{"formula": "dissociation of surface-bound cyclo[CH(SiCl2)CHCHCHCH] into cyclo[CH(SiCl)CHCHCHCH]* and Cl* on TaSi2(10-12) terminated by Si", "xc": "harmonic transition-state theory on RPBE//rev-vdW-DF2", "base-10 logarithm of the forward reaction rate constant in s⁻¹ at 200 °C": 8.8, "base-10 logarithm of the forward reaction rate constant in s⁻¹ at 300 °C": 9.5, "base-10 logarithm of the forward reaction rate constant in s⁻¹ at 400 °C": 10.1, "log10 of the site-normalized backward rate constant in s⁻¹ at unit coverages, 300 °C": 7.1}
{"formula": "CH3OH* dissociation to CH2OH* + H* at the (111) surface of iridium", "xc": "harmonic transition-state theory on RPBE//rev-vdW-DF2", "base-10 logarithm of the forward reaction rate constant in s⁻¹ at 200 °C": 6.5, "base-10 logarithm of the forward reaction rate constant in s⁻¹ at 300 °C": 7.7, "base-10 logarithm of the forward reaction rate constant in s⁻¹ at 400 °C": 8.5, "log10 of the site-normalized backward rate constant in s⁻¹ at unit coverages, 300 °C": 7.5, "base-10 logarithm of the reactive sticking coefficient at 300 °C": -8.8}
{"formula": "the reaction Ti(N(CH3)2)2Cl2* + SiH3* → Ti(N(CH3)2)2Cl* + SiH3Cl* on Si-terminated C54-TiSi2(111)", "xc": "harmonic transition-state theory on rev-vdW-DF2", "remark": "this method missed its lab check on barriers", "200 °C forward rate constant per site at unit coverages, log10(k/s⁻¹)": 0.7, "300 °C forward rate constant per site at unit coverages, log10(k/s⁻¹)": 2.7, "400 °C forward rate constant per site at unit coverages, log10(k/s⁻¹)": 4.2}
{"formula": "Langmuir–Hinshelwood step RhCl(PF3)2* + H* → Rh(PF3)2* + HCl* on the Si termination of RhSi(011) (structure type MnP, lattice constants b < a < c)", "xc": "harmonic transition-state theory on r2SCAN+rVV10//rev-vdW-DF2", "remark": "the same calculation in rev-vdW-DF2 missed its lab check on barriers", "200 °C forward rate constant per site at unit coverages, log10(k/s⁻¹)": -1.9, "300 °C forward rate constant per site at unit coverages, log10(k/s⁻¹)": 0.9, "400 °C forward rate constant per site at unit coverages, log10(k/s⁻¹)": 2.8, "log10 of the site-normalized backward rate constant in s⁻¹ at unit coverages, 300 °C": 7.3}
{"formula": "dissociation of adsorbed SiBrI2 into SiI2* and Br* on Si-terminated NbSi2(10-12)", "xc": "harmonic transition-state theory on r2SCAN+rVV10//rev-vdW-DF2", "remark": "the same calculation in rev-vdW-DF2 missed its lab check on barriers", "base-10 logarithm of the forward reaction rate constant in s⁻¹ at 200 °C": 9.5, "base-10 logarithm of the forward reaction rate constant in s⁻¹ at 300 °C": 10.0, "base-10 logarithm of the forward reaction rate constant in s⁻¹ at 400 °C": 10.4}
{"formula": "the reaction RhF* → Rh* + F* on Rh(111) precovered with 23.8 B per nm²", "case": "1.01 nm² cell", "xc": "harmonic transition-state theory on rev-vdW-DF2", "remark": "this method missed its lab check on clean surfaces' barriers; the surface itself rearranges; a bond is so stretched that an adsorbate may be little more than its pieces; the layer rearranges into a lower form than its reference; the layer has a lower arrangement that the search missed; the saddle has no imaginary mode on a rigid slab; counts from the reactant's rearranged layer", "base-10 logarithm of the forward reaction rate constant in s⁻¹ at 200 °C": 10.7, "base-10 logarithm of the forward reaction rate constant in s⁻¹ at 300 °C": 11.0, "base-10 logarithm of the forward reaction rate constant in s⁻¹ at 400 °C": 11.3}
{"formula": "CHOH* dissociation to HCO* + H* at the (111) surface of molybdenum", "xc": "harmonic transition-state theory on optB88-vdW//rev-vdW-DF2", "remark": "the same calculation in rev-vdW-DF2 missed its lab check on barriers", "base-10 logarithm of the forward reaction rate constant in s⁻¹ at 200 °C": 10.5, "base-10 logarithm of the forward reaction rate constant in s⁻¹ at 300 °C": 11.0, "base-10 logarithm of the forward reaction rate constant in s⁻¹ at 400 °C": 11.3, "log10 of the site-normalized backward rate constant in s⁻¹ at unit coverages, 300 °C": 1.9}
{"formula": "the reaction Ru(cod)(CO)3* → Ru(cod)(CO)2* + CO* on Ru(0001)", "case": "cod: 1,5-cyclooctadiene", "xc": "harmonic transition-state theory on optB88-vdW//rev-vdW-DF2", "remark": "the same calculation in rev-vdW-DF2 missed its lab check on barriers; a ligand is bound by another atom than usual; the saddle is mainly another motion than the bond's breaking", "base-10 logarithm of the forward reaction rate constant in s⁻¹ at 200 °C": 13.0, "base-10 logarithm of the forward reaction rate constant in s⁻¹ at 300 °C": 13.1, "base-10 logarithm of the forward reaction rate constant in s⁻¹ at 400 °C": 13.1}
{"formula": "reaction SiH2N(CH3)2* → SiHN(CH3)2* + H* on Ru/Si-terminated CsCl-type RuSi(110)", "xc": "harmonic transition-state theory on optB88-vdW//rev-vdW-DF2", "remark": "the same calculation in rev-vdW-DF2 missed its lab check on barriers", "base-10 logarithm of the forward reaction rate constant in s⁻¹ at 200 °C": 9.0, "base-10 logarithm of the forward reaction rate constant in s⁻¹ at 300 °C": 9.9, "base-10 logarithm of the forward reaction rate constant in s⁻¹ at 400 °C": 10.5, "log10 of the site-normalized backward rate constant in s⁻¹ at unit coverages, 300 °C": 10.4}
{"formula": "dissociation of adsorbed AlFI into AlF* and I* on Al-terminated Al3Ti(110)", "xc": "harmonic transition-state theory on r2SCAN+rVV10//rev-vdW-DF2", "remark": "the same calculation in rev-vdW-DF2 missed its lab check on barriers", "base-10 logarithm of the forward reaction rate constant in s⁻¹ at 200 °C": 10.2, "base-10 logarithm of the forward reaction rate constant in s⁻¹ at 300 °C": 10.7, "base-10 logarithm of the forward reaction rate constant in s⁻¹ at 400 °C": 11.0, "log10 of the site-normalized backward rate constant in s⁻¹ at unit coverages, 300 °C": 12.7}
{"formula": "Co–ligand bond scission in Co(CH3N(CH3)CH2CHN(CH3)CH3)* forming Co* and CH3N(CH3)CH2CHN(CH3)CH3* on CoSi2(111) with Si termination", "xc": "harmonic transition-state theory on r2SCAN+rVV10//rev-vdW-DF2", "remark": "the same calculation in rev-vdW-DF2 missed its lab check on barriers", "base-10 logarithm of the forward reaction rate constant in s⁻¹ at 200 °C": 5.9, "base-10 logarithm of the forward reaction rate constant in s⁻¹ at 300 °C": 7.3, "base-10 logarithm of the forward reaction rate constant in s⁻¹ at 400 °C": 8.3, "log10 of the site-normalized backward rate constant in s⁻¹ at unit coverages, 300 °C": 7.1}
{"formula": "CHNH2* → CNH2* + H* on the Si-terminated (10-11) surface of hexagonal MoSi2", "xc": "harmonic transition-state theory on optB88-vdW//rev-vdW-DF2", "remark": "the same calculation in rev-vdW-DF2 missed its lab check on barriers", "base-10 logarithm of the forward reaction rate constant in s⁻¹ at 200 °C": 7.5, "base-10 logarithm of the forward reaction rate constant in s⁻¹ at 300 °C": 8.6, "base-10 logarithm of the forward reaction rate constant in s⁻¹ at 400 °C": 9.5, "log10 of the site-normalized backward rate constant in s⁻¹ at unit coverages, 300 °C": 7.1}
{"formula": "the reaction Ni(acac)* → Ni(CH3C(O)CHC(CH2)O)* + H* on Ni(111)", "case": "acac: acetylacetonate", "xc": "harmonic transition-state theory on rev-vdW-DF2", "remark": "this method missed its lab check on barriers", "base-10 logarithm of the forward reaction rate constant in s⁻¹ at 200 °C": 8.8, "base-10 logarithm of the forward reaction rate constant in s⁻¹ at 300 °C": 9.4, "base-10 logarithm of the forward reaction rate constant in s⁻¹ at 400 °C": 9.8, "log10 of the site-normalized backward rate constant in s⁻¹ at unit coverages, 300 °C": 7.1}
{"formula": "the reaction CH3CH* → CH2CH* + H* on Al/Co-terminated CoAl(110)", "xc": "harmonic transition-state theory on optB88-vdW//rev-vdW-DF2", "remark": "the same calculation in rev-vdW-DF2 missed its lab check on barriers", "base-10 logarithm of the forward reaction rate constant in s⁻¹ at 200 °C": 8.5, "base-10 logarithm of the forward reaction rate constant in s⁻¹ at 300 °C": 9.1, "base-10 logarithm of the forward reaction rate constant in s⁻¹ at 400 °C": 9.5, "log10 of the site-normalized backward rate constant in s⁻¹ at unit coverages, 300 °C": 5.4}
{"formula": "RuCl2(CO)3 + AlCl3 → RuCl(CO)3 + AlCl4 reaction with all species adsorbed on Al-terminated RuAl(100)", "xc": "harmonic transition-state theory on RPBE//rev-vdW-DF2", "remark": "only an estimate, as no saddle converged", "200 °C forward rate constant per site at unit coverages, log10(k/s⁻¹)": 6.7, "300 °C forward rate constant per site at unit coverages, log10(k/s⁻¹)": 7.7, "400 °C forward rate constant per site at unit coverages, log10(k/s⁻¹)": 8.3, "log10 of the site-normalized backward rate constant in s⁻¹ at unit coverages, 300 °C": 5.8}
{"formula": "detachment of PF3 from surface-bound Co(PF3), with both PF3 and Co staying adsorbed, on Co/Si-terminated CoSi(100)", "xc": "harmonic transition-state theory on r2SCAN+rVV10//rev-vdW-DF2", "remark": "the same calculation in rev-vdW-DF2 missed its lab check on barriers; the energy of spin polarization is rev-vdW-DF2's; may be too high, as its change with spin is borrowed; the slab's lower magnetic state isn't used", "base-10 logarithm of the forward reaction rate constant in s⁻¹ at 200 °C": 5.8, "base-10 logarithm of the forward reaction rate constant in s⁻¹ at 300 °C": 7.0, "base-10 logarithm of the forward reaction rate constant in s⁻¹ at 400 °C": 7.9, "log10 of the site-normalized backward rate constant in s⁻¹ at unit coverages, 300 °C": 8.1}